Calculated properties

According to r2SCAN+rVV10, monoclinic ordered NaGa0.5Al0.5O2 (Pc) has a shear elastic modulus of 39 GPa and an elastic modulus of 102 GPa.
According to DFT (PBEsol), Mo3Ir (Pm-3n) has a shear elastic modulus of 120 GPa and an elastic modulus of 319 GPa.
At the r2SCAN+rVV10 level, AgInTeSe (I212121) shows a shear elastic modulus of 13 GPa and an elastic modulus of 35 GPa.
At the r2SCAN meta-GGA level, trigonal MgNb2CO2 (P-3m1) shows a shear elastic modulus of 116 GPa and an elastic modulus of 294 GPa.
At the r2SCAN meta-GGA level, Rb2CaInOF5 (I4mm) shows a shear elastic modulus of 35 GPa and an elastic modulus of 88 GPa.
According to r2SCAN meta-GGA, tetragonal TiTa2Bi (P4/nmm) has a shear elastic modulus of 24 GPa and an elastic modulus of 63 GPa.
At the r2SCAN meta-GGA level, orthorhombic dicalcium germanide shows a shear elastic modulus of 24 GPa and an elastic modulus of 59 GPa.
According to r2SCAN meta-GGA, NiAs-type nickel sulphide has a shear elastic modulus of 51 GPa and an elastic modulus of 133 GPa.
At the r2SCAN meta-GGA level, Ca2AuSi3 (P6/mmm) shows a shear elastic modulus of 54 GPa and an elastic modulus of 130 GPa.
At the r2SCAN meta-GGA level, orthorhombic Cu9Al (Pmma) shows a shear elastic modulus of 54 GPa and an elastic modulus of 146 GPa.
According to r2SCAN meta-GGA, tetragonal HgBeTe2 (P-4m2) has a shear elastic modulus of 23 GPa and an elastic modulus of 59 GPa.
According to r2SCAN+rVV10, orthorhombic Ta9W (Cmmm) has a shear elastic modulus of 73 GPa and an elastic modulus of 198 GPa.
At the r2SCAN meta-GGA level, hexagonal Nd3CuSiS7 (P63) shows a shear elastic modulus of 38 GPa and an elastic modulus of 97 GPa.
At the r2SCAN meta-GGA level, WMoB2 (Pmc21) shows a shear elastic modulus of 154 GPa and an elastic modulus of 402 GPa.
At the DFT (PBEsol) level, triclinic Ir6Pt2B8IBr2 (P-1) shows a shear elastic modulus of 24 GPa and an elastic modulus of 60 GPa.
At the r2SCAN meta-GGA level, Ruddlesden-Popper dibarium stannate shows a shear elastic modulus of 56 GPa and an elastic modulus of 143 GPa.
According to r2SCAN meta-GGA, Rb3ThSbO6 (R-3c) has a shear elastic modulus of 26 GPa and an elastic modulus of 65 GPa.
According to r2SCAN+rVV10, orthorhombic Cs36TlBr39 (Pmm2) has a shear elastic modulus of 8 GPa and an elastic modulus of 20 GPa.
According to r2SCAN+rVV10, monoclinic Y3ScS6 (P21/m) has a shear elastic modulus of 49 GPa and an elastic modulus of 126 GPa.
According to r2SCAN meta-GGA, orthorhombic BaCoN (Pnma) has a shear elastic modulus of 25 GPa and an elastic modulus of 65 GPa.
According to r2SCAN+rVV10, Ir2BiSb5 (C2/m) has a shear elastic modulus of 65 GPa and an elastic modulus of 163 GPa.
According to r2SCAN meta-GGA, tetragonal TiCoGa5 (I4/mmm) has a shear elastic modulus of 56 GPa and an elastic modulus of 144 GPa.
At the r2SCAN+rVV10 level, cubic CaCdIn4Se4S4 (F-43m) shows a shear elastic modulus of 13 GPa and an elastic modulus of 38 GPa.
At the r2SCAN meta-GGA level, triclinic Y3Mn4Fe4ScO16 (P1) shows a shear elastic modulus of 55 GPa and an elastic modulus of 147 GPa.